- Sb₂AsBr₂ (C2/m): r²SCAN+rVV10 calculated band gap 0.65 eV
- Sr₂CdF₆ (P-62m): r2SCAN formation energy -3.61 eV/atom
- TiMnCo₃Sn₂ (R-3m): r2SCAN net magnetic moment 0.58 μB/atom
- BaInO₂Cl (P6₃/mmc): r2SCAN formation energy -2.01 eV/atom
- MgFe₂SiO₆ (P-1): PBE volume 10.8 Å³/atom
- NiFeO(AsO₄) (C2/c): PBE+U largest atomic moment 3.89 μB, magnetisation 0.00 T, lead of parallel spins over the best other order -69 meV per magnetic atom
- RbBrF₂ (I4/mcm): HSE06 calculated band gap 4.30 eV
- CoO2 (Pa-3): r²SCAN+U calculated least direct gap 2.69 eV
- VMn2 (I4/mmm): PBE net magnetic moment 0.00 μB/atom
- LaAuSe₂ (Pa-3): r²SCAN+rVV10 net magnetic moment 0.00 μB/atom
- BaZnGa (Pmma): r2SCAN density 5.25 g/cm³, cohesive energy 2.49 eV/atom, states at Fermi level 0.71 per eV per atom
- MnNi₂Be₂ (P4/mmm): r2SCAN (remark: the magnetic order is undecided) net magnetic moment 0.00 μB/atom